First-principles data

r2SCAN+rVV10 gives C4H16CaCl2N8O4 (P21/c) a quadrupole coupling size (Cl) of 3.89 MHz and a highest NQR line (Cl) of 2.17 MHz.

r²SCAN gives Sc2MnRh9 (P4/mmm) a quadrupole coupling size (Mn) of 2.57 MHz and a highest NQR line (Mn) of 0.715 MHz.

r2SCAN+rVV10 predicts that C18H28CoN14O2S2 (P-1) has a quadrupole coupling size (O) of 8.81 MHz, a highest NQR line (O) of 2.39 MHz, a field gradient Vzz (S) of 20.7 ×10²¹ V/m², a field gradient's asymmetry (S) of 0.03, a quadrupole coupling size (S) of 34.8 MHz and a highest NQR line (S) of 17.4 MHz.

r²SCAN gives Rb2SrP4O12 (I-4) a quadrupole coupling size (Sr) of 8.11 MHz, a highest NQR line (Sr) of 1.35 MHz, a field gradient Vzz (P) of -8.24 ×10²¹ V/m² and a field gradient's asymmetry (P) of 0.59.

r²SCAN predicts that K2Hf2O5 (Pnna) has a quadrupole coupling size (Hf) of 869 MHz and a highest NQR line (Hf) of 184 MHz.

r2SCAN+rVV10 predicts that KInSn2Br6 (C2/c) has a quadrupole coupling size (In) of 47.9 MHz, a highest NQR line (In) of 7.69 MHz, a field gradient Vzz (Sn) of -8.47 ×10²¹ V/m² and a field gradient's asymmetry (Sn) of 0.68.

r2SCAN+rVV10 gives NaBr·H2O (Pmma) a quadrupole coupling size (O) of 8.83 MHz, a highest NQR line (O) of 2.42 MHz, a field gradient Vzz (H) of 3.80 ×10²¹ V/m², a field gradient's asymmetry (H) of 0.13, a quadrupole coupling size (H) of 0.263 MHz and a highest NQR line (H) of 0.205 MHz.

r²SCAN gives InZrF5 (C2/c) a quadrupole coupling size (Zr) of 62.8 MHz and a highest NQR line (Zr) of 18.5 MHz.

r²SCAN predicts that RbLiS (P4/nmm) has a quadrupole coupling size (Li) of 0.094 MHz, a highest NQR line (Li) of 0.047 MHz, a field gradient Vzz (S) of 0.58 ×10²¹ V/m², a field gradient's asymmetry (S) of 0.00, a quadrupole coupling size (S) of 0.968 MHz and a highest NQR line (S) of 0.484 MHz.

r²SCAN predicts that CaPd2Zn3 (Cmcm) has a quadrupole coupling size (Pd) of 149 MHz and a highest NQR line (Pd) of 44.1 MHz.

r2SCAN+U gives Ba2CoWO6 (Fm-3m) a quadrupole coupling size (O) of 1.95 MHz and a highest NQR line (O) of 0.584 MHz.

r2SCAN+rVV10 gives C16H12Br2N4O (Fdd2) a quadrupole coupling size (Br) of 573 MHz and a highest NQR line (Br) of 287 MHz.

r²SCAN gives Al2GeSe4 (Cccm) a quadrupole coupling size (Ge) of 8.24 MHz and a highest NQR line (Ge) of 1.35 MHz.

r²SCAN predicts that CrMnGaN (P-3m1) has a quadrupole coupling size (Mn) of 7.10 MHz, a highest NQR line (Mn) of 2.01 MHz, a field gradient Vzz (Ga) of -12.1 ×10²¹ V/m², a field gradient's asymmetry (Ga) of 0.01, a quadrupole coupling size (Ga) of 49.8 MHz and a highest NQR line (Ga) of 24.9 MHz.

r²SCAN predicts that Li4Ga3Si3O12Br sodalite has a quadrupole coupling size (O) of 4.22 MHz, a highest NQR line (O) of 1.14 MHz and a field gradient Vzz (Br) of 0.00 ×10²¹ V/m².

r2SCAN+rVV10 gives C15H16ClCuN3O2 (P-1) a quadrupole coupling size (Cl) of 22.5 MHz and a highest NQR line (Cl) of 11.3 MHz.

r2SCAN+U gives MgNiSi2O6 (Pbca) a quadrupole coupling size (Ni) of 35.4 MHz and a highest NQR line (Ni) of 17.9 MHz.

r2SCAN+rVV10 predicts that PbCuInCl6 (P-31c) has a quadrupole coupling size (Cl) of 20.5 MHz and a highest NQR line (Cl) of 11.6 MHz.

r2SCAN+rVV10 gives C17H12ClNO5 (P-1) a quadrupole coupling size (Cl) of 69.6 MHz and a highest NQR line (Cl) of 34.9 MHz.

r²SCAN predicts that BaCaCu2 (Amm2) has a quadrupole coupling size (Ca) of 2.20 MHz and a highest NQR line (Ca) of 0.460 MHz.

r²SCAN gives Sc4ZrRu (P4/mmm) a quadrupole coupling size (Ru) of 56.5 MHz and a highest NQR line (Ru) of 16.9 MHz.

r²SCAN predicts that Hf2ZnAl3 (P63/mmc) has a quadrupole coupling size (Zn) of 10.2 MHz, a highest NQR line (Zn) of 3.07 MHz, a field gradient Vzz (Al) of -0.71 ×10²¹ V/m², a field gradient's asymmetry (Al) of 0.89, a quadrupole coupling size (Al) of 2.51 MHz and a highest NQR line (Al) of 0.676 MHz.

r2SCAN+U gives SrCoSeO6 (C2) a quadrupole coupling size (Co) of 146 MHz, a highest NQR line (Co) of 31.0 MHz, a field gradient Vzz (Se) of 3.58 ×10²¹ V/m² and a field gradient's asymmetry (Se) of 0.09.

r²SCAN gives ScCoGa2 (Pnma) a quadrupole coupling size (Co) of 25.1 MHz, a highest NQR line (Co) of 5.37 MHz, a field gradient Vzz (Ga) of 7.97 ×10²¹ V/m², a field gradient's asymmetry (Ga) of 0.65, a quadrupole coupling size (Ga) of 33.0 MHz and a highest NQR line (Ga) of 17.6 MHz.

r²SCAN gives BaCu4As2 (R-3m) a quadrupole coupling size (As) of 9.31 MHz and a highest NQR line (As) of 4.66 MHz.

r2SCAN+rVV10 gives RbAg2TaTe4 (Ama2) a quadrupole coupling size (Ta) of 317 MHz and a highest NQR line (Ta) of 64.0 MHz.

r²SCAN predicts that ZrRhGa (P-62m) has a quadrupole coupling size (Ga) of 15.3 MHz and a highest NQR line (Ga) of 7.72 MHz.

r2SCAN+U predicts that Rb2KMnO4 (Imm2) has a quadrupole coupling size (K) of 2.65 MHz, a highest NQR line (K) of 1.35 MHz, a field gradient Vzz (Mn) of 0.78 ×10²¹ V/m², a field gradient's asymmetry (Mn) of 0.15, a quadrupole coupling size (Mn) of 6.21 MHz and a highest NQR line (Mn) of 1.85 MHz.

r²SCAN gives K3In(AsO4)2 (C2/m) a quadrupole coupling size (As) of 32.9 MHz and a highest NQR line (As) of 17.3 MHz.

r²SCAN gives BaRu(AsO4)2 (P-3) a quadrupole coupling size (Ru) of 214 MHz, a highest NQR line (Ru) of 61.7 MHz, a field gradient Vzz (As) of -6.34 ×10²¹ V/m², a field gradient's asymmetry (As) of 0.41, a quadrupole coupling size (As) of 47.7 MHz and a highest NQR line (As) of 24.5 MHz.

r²SCAN gives PdPtSb2 (P-3m1) a quadrupole coupling size (Sb) of 39.5 MHz and a highest NQR line (Sb) of 11.9 MHz.

r²SCAN gives Sc3Mg2Zn2 (C2/m) a quadrupole coupling size (Zn) of 5.84 MHz and a highest NQR line (Zn) of 1.73 MHz.